DFT results

Task: estimate the LAK with a full core hole on r²SCAN geometries result for an O atom (neighbours Ga at 1.89 Å (which has 5 O), In at 2.12 Å (5 O), In at 2.34 Å (6 O), In at 2.42 Å (4 O); 2.52 Å from the defect) at an O vacancy (charge 0; the missing O was bonded to 2 In, 1 Ga and 1 Zn; nearest metals In at 1.9 Å, Ga at 2.2 Å, Zn at 2.4 Å, In at 2.8 Å and Ga at 3.5 Å) in amorphous indium gallium zinc oxide with an atomic ratio of In:Ga:Zn = 2:3:1 (remark: such values missed their lab check; a learned potential made the glass).
Answer: shift of the onset of the O K-edge absorption (relative to the same atom without the defect) -0.15 eV and shift of the centroid of the O K-edge absorption (relative to the same atom without the defect) -0.44 eV

Q: What does r²SCAN with half a core hole give for an O atom (neighbours In at 2.13 Å (which has 5 O), In at 2.14 Å (5 O), In at 2.29 Å (5 O), In at 2.29 Å (5 O); 2.79 Å from the defect) at an O vacancy (charge +2; the missing O was bonded to 3 In and 1 Zn; nearest metals In at 2.0 Å, Zn at 2.2 Å, In at 2.2 Å, In at 2.9 Å and Zn at 3.1 Å) in amorphous In-Ga-Zn oxide (In:Ga:Zn = 10:1:1) (remark: such values missed their lab check; a learned potential made the glass; includes a lasting rearrangement of the glass)?
A: The shift of the onset of the O K-edge absorption (relative to the same atom without the defect) is 0.28 eV and the shift of the centroid of the O K-edge absorption (relative to the same atom without the defect) is -0.13 eV.

Task: estimate the r²SCAN with a full core hole result for an O atom (neighbours Ga at 1.92 Å (which has 5 O), In at 2.11 Å (5 O), In at 2.23 Å (6 O), In at 2.40 Å (4 O); 2.73 Å from the defect) at an O vacancy (charge 0; the missing O was bonded to 2 In and 1 Ga; nearest metals Ga at 1.6 Å, In at 2.0 Å, In at 2.3 Å, In at 3.6 Å and In at 3.7 Å) in amorphous ternary oxide containing indium and gallium in a mole ratio of 1 to 1 (remark: such values missed their lab check; a learned potential made the glass).
Answer: shift of the onset of the O K-edge absorption (relative to the same atom without the defect) -0.59 eV and shift of the centroid of the O K-edge absorption (relative to the same atom without the defect) -0.02 eV

Q: What does LAK with a full core hole on r²SCAN geometries give for an O atom (neighbours In at 2.21 Å (which has 5 O), In at 2.29 Å (5 O), In at 2.31 Å (5 O), In at 2.39 Å (5 O); 1.84 Å from the defect) at an O vacancy (charge +2; the missing O was bonded to 4 In and 1 Zn; nearest metals In at 2.3 Å, In at 2.3 Å, Zn at 2.4 Å, In at 2.4 Å and In at 2.5 Å) in amorphous ternary oxide containing indium and zinc in a mole ratio of 2 to 1 (remark: such values missed their lab check; a learned potential made the glass)?
A: The shift of the onset of the O K-edge absorption (relative to the same atom without the defect) is 0.07 eV and the shift of the centroid of the O K-edge absorption (relative to the same atom without the defect) is -0.69 eV.

Task: estimate the r²SCAN with half a core hole result for an O atom (neighbours Ga at 1.85 Å (which has 4 O), In at 2.11 Å (5 O), In at 2.13 Å (5 O); 2.42 Å from the defect) at an O vacancy (charge +2; the missing O was bonded to 1 In, 1 Ga and 2 Zn; nearest metals Ga at 2.2 Å, In at 2.4 Å, Zn at 2.7 Å, Zn at 2.9 Å and Ga at 3.3 Å) in InGaZnO₄ (amorphous, quench rate = 270 K/ps) (remark: such values missed their lab check; a learned potential made the glass).
Answer: shift of the onset of the O K-edge absorption (relative to the same atom without the defect) 0.38 eV and shift of the centroid of the O K-edge absorption (relative to the same atom without the defect) -0.59 eV

Task: estimate the LAK with a full core hole on r²SCAN geometries result for an O atom (neighbours Ga at 1.84 Å (which has 4 O), Ga at 1.87 Å (4 O), Ga at 1.88 Å (5 O); 1.93 Å from the defect) at an O vacancy (charge +2; the missing O was bonded to 3 Ga; nearest metals Ga at 2.0 Å, Ga at 2.1 Å, Ga at 2.7 Å, Ga at 2.9 Å and Ga at 3.3 Å) in amorphous ternary oxide containing gallium and zinc in a mole ratio of 5 to 1 (remark: such values missed their lab check; a learned potential made the glass; includes a lasting rearrangement of the glass).
Answer: shift of the onset of the O K-edge absorption (relative to the same atom without the defect) 0.48 eV and shift of the centroid of the O K-edge absorption (relative to the same atom without the defect) -0.13 eV

Q: What does r²SCAN with a full core hole give for an O atom (of a hydroxyl; neighbours Ga at 1.91 Å (which has 5 O), In at 2.22 Å (5 O), Ga at 2.30 Å (5 O); H at 1.022 Å; 1.02 Å from the defect) at interstitial H (charge +1; as a hydroxyl; nearest metals Ga at 2.3 Å, In at 2.5 Å, In at 2.5 Å, Ga at 2.6 Å and Ga at 2.8 Å) in amorphous indium gallium zinc oxide with an atomic ratio of In:Ga:Zn = 1:4:1 (remark: such values missed their lab check; a learned potential made the glass)?
A: The shift of the onset of the O K-edge absorption (relative to the same atom without the defect) is 1.49 eV and the shift of the centroid of the O K-edge absorption (relative to the same atom without the defect) is 0.83 eV.

Task: estimate the LAK with a full core hole on r²SCAN geometries result for an O atom (neighbours Ga at 1.86 Å (which has 4 O), In at 2.14 Å (5 O), In at 2.17 Å (5 O); 2.06 Å from the defect) at an O vacancy (charge +2; the missing O was bonded to 3 In; nearest metals In at 2.0 Å, In at 2.3 Å, In at 2.4 Å, Ga at 3.1 Å and Ga at 3.4 Å) in amorphous In-Ga-Zn oxide (In:Ga:Zn = 3:2:1) (remark: such values missed their lab check; a learned potential made the glass).
Answer: shift of the onset of the O K-edge absorption (relative to the same atom without the defect) -0.24 eV and shift of the centroid of the O K-edge absorption (relative to the same atom without the defect) 0.13 eV

Q: What does LAK with a full core hole on r²SCAN geometries give for an O atom (neighbours Zn at 1.95 Å (which has 4 O), Zn at 2.03 Å (5 O), Zn at 2.11 Å (4 O), In at 2.19 Å (5 O); 1.75 Å from the defect) at an O vacancy (charge +2; the missing O was bonded to 1 In and 2 Zn; nearest metals Zn at 2.2 Å, In at 2.2 Å, Zn at 2.2 Å, Zn at 2.5 Å and Zn at 2.8 Å) in amorphous ternary oxide containing indium and zinc in a mole ratio of 1 to 3 (remark: such values missed their lab check; a learned potential made the glass)?
A: The shift of the onset of the O K-edge absorption (relative to the same atom without the defect) is 0.03 eV and the shift of the centroid of the O K-edge absorption (relative to the same atom without the defect) is -0.56 eV.

Q: What does r²SCAN with half a core hole give for an O atom (neighbours Ga at 1.91 Å (which has 4 O), Zn at 2.02 Å (4 O), Zn at 2.15 Å (4 O), In at 2.18 Å (5 O); 2.38 Å from the defect) at an O vacancy (charge +2; the missing O was bonded to 1 In, 1 Ga and 2 Zn; nearest metals Ga at 2.1 Å, Zn at 2.4 Å, In at 2.6 Å, Zn at 2.8 Å and In at 3.1 Å) in amorphous indium gallium zinc oxide with an atomic ratio of In:Ga:Zn = 2:1:2 (remark: such values missed their lab check; a learned potential made the glass; includes a lasting rearrangement of the glass)?
A: The shift of the onset of the O K-edge absorption (relative to the same atom without the defect) is 0.39 eV and the shift of the centroid of the O K-edge absorption (relative to the same atom without the defect) is -0.17 eV.

Task: estimate the LAK with a full core hole on r²SCAN geometries result for an O atom (of a hydroxyl; neighbours Zn at 1.97 Å (which has 4 O), Zn at 2.01 Å (4 O), Zn at 2.02 Å (4 O); H at 1.032 Å; 1.03 Å from the defect) at interstitial H (charge +1; as a hydroxyl; nearest metals Zn at 2.3 Å, Zn at 2.3 Å, Zn at 2.6 Å, Zn at 2.6 Å and Zn at 2.7 Å) in amorphous ternary oxide containing indium and zinc in a mole ratio of 1 to 5 (remark: such values missed their lab check; a learned potential made the glass).
Answer: shift of the onset of the O K-edge absorption (relative to the same atom without the defect) 2.13 eV and shift of the centroid of the O K-edge absorption (relative to the same atom without the defect) 1.49 eV

Task: estimate the LAK with a full core hole on r²SCAN geometries result for an O atom (neighbours Ga at 1.81 Å (which has 4 O), Ga at 1.91 Å (4 O), Ga at 2.01 Å (6 O); 3.63 Å from the defect) at an O vacancy (charge 0; the missing O was bonded to 3 Ga; nearest metals Ga at 1.4 Å, Ga at 1.8 Å, Ga at 2.2 Å, Ga at 3.4 Å and Ga at 3.4 Å) in amorphous ternary oxide containing indium and gallium in a mole ratio of 1 to 5 (remark: such values missed their lab check; a learned potential made the glass).
Answer: shift of the onset of the O K-edge absorption (relative to the same atom without the defect) -0.24 eV and shift of the centroid of the O K-edge absorption (relative to the same atom without the defect) -0.12 eV